DFT results

Crystal & Space group & System & Functional & Remark & Seebeck coefficient at 300 K (doping 1e+18 per cm³) [μV/K] & Seebeck coefficient at 300 K (doping 1e+19 per cm³) [μV/K] & Seebeck coefficient at 300 K (doping 1e+20 per cm³) [μV/K] & Seebeck coefficient at 300 K (doping 1e+21 per cm³) [μV/K] \\
\hline
MgSO4·5H2O & P-1 & holes & HSE06+SOC & The holes are so heavy that they may hop rather than move in bands, which the calculation assumes & 788 & 590 & 391 & 191 \\